Task: estimate the SevenNet-l3i5 (machine-learned potential) result for the (100) surface of barium tin lead oxide (Ba2SnPbO6) in I4/m (thickness t = 11.8 Å).
Answer: surface energy 0.83 J/m²

Task: estimate the DFT-r2SCAN result for the (001) surface of V4GaS8 in F-43m (9.6 Å film) (remark: doubtful: it includes the strain energy of another functional's geometry).
Answer: surface energy 0.37 J/m²

Q: What does SevenNet-0 (machine-learned potential) give for the (010) surface of Cu2GeSe3 in Cc (thickness t = 17.6 Å)?
A: The surface energy is 0.28 J/m².

Task: estimate the revPBE result for the (001) surface of FeSi-type PtAl (thickness t = 9.7 Å) (remark: doubtful: it includes the strain energy of another functional's geometry).
Answer: surface energy 1.41 J/m²